According to HSE, vanadium at the Si position in beta-silicon nitride (overall spin moment 2 μB when the defect charge is -1, 3 μB when it is -2) (remark: such values missed their lab check) has an energy released on relaxing charge state -1 from the equilibrium geometry of charge state -2 to its own of 0.73 eV, a Huang–Rhys factor for lattice relaxation after the charge-state change -2 → -1, evaluated in charge state -1 of 9.8, a 1D effective phonon energy ħΩ, charge -1, -1/-2 CCD of 63 meV, an energy released on relaxing charge state -2 from the equilibrium geometry of charge state -1 to its own of 0.68 eV, a Huang–Rhys factor for lattice relaxation after the charge-state change -1 → -2, evaluated in charge state -2 of 9.7 and a 1D effective phonon energy ħΩ, charge -2, -1/-2 CCD of 58 meV.